compound, space group, system, theory, result
Mo3 N7 Ta1 W3, Cm, "neutral tungsten vacancy (V_{W}) (site 1 of 3), simulation box of 42 atoms", HISS, "near-Fermi-level density of states (DOS, window half-width ≈ 0.4 eV) 0.298 states/eV per atom"
Co3 Ir3 W2, P-6m2, -, HISS, "near-Fermi-level density of states (DOS, window half-width ≈ 0.4 eV) 0.274 states/eV per atom; spin polarization near the Fermi level 8.09 %; maximum local spin moment 2.039 μB"